Computed values

With r²SCAN, we obtain for a Ni₄YB(101̄0) slab (space group No. 191) (top layer Y₂Ni₂, then NiB and, on the other side, top layer NiB, then 4 Ni) a surface energy γ̄ (mean of top and bottom surfaces) of 2.18 J/m² and an isotropic part of the mean tensile surface stress of 1.6 N/m.
With r²SCAN, we obtain for an Al₂Ba₃Ge₂(011) slab (space group No. 71) (top layer Ba, then Ba and Ge and, on the other side, top layer Ba, then Ge) a surface energy γ̄ (mean of top and bottom surfaces) of 0.78 J/m² and an isotropic part of the mean tensile surface stress of 0.7 N/m.
With r2SCAN+rVV10, we obtain for the (021) surface of MnF5 (space group P21) (ending in F over half a plane of F, F, F (out of MnF), half a plane of F, Mn, half a plane of F, F, MnF3 (out of MnF4) and F and, on the other side, ending in F (out of MnF4) over half a plane of F, half a plane of F, Mn (out of MnF), half a plane of F and F) (remark: The electron affinity lies outside the usual range, so it may be wrong) a surface energy γ̄ (mean of top and bottom surfaces) of 0.13 J/m² and an isotropic part of the mean tensile surface stress of -0.1 N/m.
Calculations on the (10-14) surface of Sr3Sc4O9 (space group R3) (ending in O over Sr and, on the other side, ending in Sc over 2 O, SrO, Sc, O, O, Sc, SrO, 2 O, Sc and Sr) with r²SCAN yield a surface energy γ̄ (mean of top and bottom surfaces) of 1.35 J/m² and an isotropic part of the mean tensile surface stress of 0.8 N/m.
Calculations on a Ga₂InZn₂(101) slab (space group No. 139) (top layer In, then Ga and, on the other side, top layer Ga, then Zn) with r²SCAN yield a surface energy γ̄ (mean of top and bottom surfaces) of 0.70 J/m² and an isotropic part of the mean tensile surface stress of 0.6 N/m.
Calculations on an Al₃CuNi₂(001) slab (space group No. 123) (top layer Al, then Ni, Al and Ni and, on the other side, top layer Cu, then Al) with r²SCAN yield a surface energy γ̄ (mean of top and bottom surfaces) of 1.80 J/m² and an isotropic part of the mean tensile surface stress of 2.8 N/m.
Calculations on an Al₅Ir₂(101̄1) slab (space group No. 194) (top layer Al, then Al and 2 Ir and, on the other side, top layer Al, then 2 Ir) with r²SCAN yield a surface energy γ̄ (mean of top and bottom surfaces) of 1.85 J/m² and an isotropic part of the mean tensile surface stress of 1.8 N/m.
With r²SCAN, we obtain for a Sc₃Si₅(101) slab (space group No. 43) (top layer a half-occupied layer of Si, then 2 Si) a surface energy γ̄ (mean of top and bottom surfaces) of 1.09 J/m² and an isotropic part of the mean tensile surface stress of 0.9 N/m.
Calculations on a C15b Laves phase SnCu₄Mg(111) slab (top layer a half-occupied layer of Sn, then Cu and, on the other side, top layer a half-occupied layer of Sn, then 3 Cu) with r²SCAN yield a surface energy γ̄ (mean of top and bottom surfaces) of 1.44 J/m² and an isotropic part of the mean tensile surface stress of 0.9 N/m.
With r²SCAN, we obtain for a Fe₅ZrP₃(100) slab (space group No. 62) (top layer ZrFe, then Fe) a surface energy γ̄ (mean of top and bottom surfaces) of 2.07 J/m² and an isotropic part of the mean tensile surface stress of -1.8 N/m.
Calculations on the (101̄4) surface of natrotantite (Ta₄Na₂O₁₁) (top layer 2 O, then Ta₂O and, on the other side, top layer O, then Na) with r²SCAN yield a surface energy γ̄ (mean of top and bottom surfaces) of 1.19 J/m² and an isotropic part of the mean tensile surface stress of 1.7 N/m.
With r²SCAN, we obtain for an AuFe₂MnN(101) slab (space group No. 123) (top layer a half-occupied layer of MnFe, then FeAuN) a surface energy γ̄ (mean of top and bottom surfaces) of 1.94 J/m² and an isotropic part of the mean tensile surface stress of 0.5 N/m.
Calculations on a SrCu₂B₂O₆(101) slab (space group No. 121) (top layer CuO₂, then O and, on the other side, top layer O, then Cu) with r²SCAN yield a surface energy γ̄ (mean of top and bottom surfaces) of 0.54 J/m², an occupied surface-state level above the bulk VBM of 0.17 eV, an energy of the lowest unoccupied surface state below the CBM of 0.44 eV and an isotropic part of the mean tensile surface stress of 0.0 N/m.
With r2SCAN+rVV10, we obtain for a BeCd₃Te₄(110) slab (space group No. 215) (top layer Te, then 2 Cd and, on the other side, top layer CdBeTe₂, then Te) a surface energy γ̄ (mean of top and bottom surfaces) of 0.39 J/m² and an isotropic part of the mean tensile surface stress of 0.3 N/m.
Calculations on a GaCo₄Fe₃(001) slab (space group No. 123) (top layer 2 Co, then 2 Fe and, on the other side, top layer FeGa, then 2 Co) with r²SCAN yield a surface energy γ̄ (mean of top and bottom surfaces) of 2.54 J/m² and an isotropic part of the mean tensile surface stress of 2.7 N/m.
With r2SCAN+rVV10, we obtain for an InScTe₂(101̄1) slab (space group No. 160) (top layer Te, then In and, on the other side, top layer Te, then Sc) a surface energy γ̄ (mean of top and bottom surfaces) of 0.50 J/m² and an isotropic part of the mean tensile surface stress of 0.3 N/m.
Calculations on an ordered Hf₀.₈Zr₀.₂N(110) slab (space group No. 87) (top layer HfN, then HfN and HfN and, on the other side, top layer ZrN, then HfN) with r²SCAN yield a surface energy γ̄ (mean of top and bottom surfaces) of 2.30 J/m² and an isotropic part of the mean tensile surface stress of 2.6 N/m.
With r²SCAN, we obtain for a Pd₂YB₂C(001) slab (space group No. 139) (top layer YC, then B and, on the other side, top layer B, then 2 Pd) a surface energy γ̄ (mean of top and bottom surfaces) of 1.93 J/m² and an isotropic part of the mean tensile surface stress of 0.7 N/m.
With r²SCAN, we obtain for a VNbSrO₆(101̄0) slab (space group No. 143) (top layer a half-occupied layer of SrO₂, then Nb and, on the other side, top layer a half-occupied layer of SrO₂, then V) a surface energy γ̄ (mean of top and bottom surfaces) of 0.74 J/m², an energy of the lowest unoccupied surface state below the CBM of 0.22 eV and an isotropic part of the mean tensile surface stress of -0.9 N/m.
With r²SCAN, we obtain for a GaCuSeS(011) slab (space group No. 24) (top layer Cu, then Se and, on the other side, top layer S, then Ga) a surface energy γ̄ (mean of top and bottom surfaces) of 0.50 J/m² and an isotropic part of the mean tensile surface stress of 0.1 N/m.
With r²SCAN, we obtain for the (10-10) surface of GdNi4B (space group P6/mmm) (ending in Gd2Ni2 over NiB and, on the other side, ending in NiB over 4 Ni) a surface energy γ̄ (mean of top and bottom surfaces) of 2.10 J/m² and an isotropic part of the mean tensile surface stress of 1.7 N/m.
With r2SCAN+rVV10, we obtain for a NbLiRb₂S₄(001) slab (space group No. 2) (top layer Rb, then S) a surface energy γ̄ (mean of top and bottom surfaces) of 0.30 J/m² and an isotropic part of the mean tensile surface stress of 0.1 N/m.
With r²SCAN, we obtain for the (101) surface of Hf2Pt2InSb (space group I-42d) (ending in Pt over HfSb and, on the other side, ending in HfSb over Pt) a surface energy γ̄ (mean of top and bottom surfaces) of 1.85 J/m², an energy of the lowest unoccupied surface state below the CBM of 0.52 eV and an isotropic part of the mean tensile surface stress of 1.2 N/m.
Calculations on a Zn₅Ba(110) slab (space group No. 63) (top layer Zn, then Zn and, on the other side, top layer Ba, then 2 Zn) with r²SCAN yield a surface energy γ̄ (mean of top and bottom surfaces) of 0.76 J/m² and an isotropic part of the mean tensile surface stress of 0.9 N/m.